Ge (space group Fd$\bar{3}$m), Bi substituting for Ge at the Lomer dislocation, Burgers vector 1/2⟨110⟩, line along ⟨110⟩, glide plane (001), core structure: 5/7 ring, one defect per 16.1 Å of line by r2SCAN (remark: the crystal between the cell's cores is strongly sheared) -> distance between Bi and its closest neighboring atom at the core, charge +1 2.77 Å, net atomic charge of Bi at the dislocation core from Löwdin population analysis, charge state +1 0.28 e, distance from the dislocation core center to the most stable site, q = +1 2.8 Å, excess Voronoi volume of its most stable site in the clean dislocation core, for charge state +1 22.3 %
GaAs (space group F$\bar{4}$3m), Bi_As at the As core of the Lomer edge dislocation, Burgers vector 1/2⟨110⟩, line along ⟨110⟩, glide plane (001), core structure: 5/7 ring, one defect per 16.0 Å of line by r2SCAN (remark: the crystal between the cell's cores is strongly sheared) -> distance between Bi and its closest neighboring atom at the core, charge 0 2.69 Å, net atomic charge of Bi at the dislocation core from Löwdin population analysis, charge state 0 0.21 e, distance from the dislocation core center to the most stable site, q = 0 4.8 Å, excess Voronoi volume of its most stable site in the clean dislocation core, for charge state 0 9.0 %